Computed values

r2SCAN run on Ga3Hf3Ti2 (P63/mcm) finished: DOS at the Fermi level (SOC included) = 0.56 per eV per atom
r2SCAN run on Ba6AuZn5 (Cmmm) finished: DOS at the Fermi level (SOC included) = 0.82 per eV per atom
r2SCAN run on TiNbPdAu (P4mm) finished: DOS at the Fermi level (SOC included) = 0.47 per eV per atom
r2SCAN run on AgIr2S4 (Fd-3m) finished: DOS at the Fermi level (SOC included) = 0.64 per eV per atom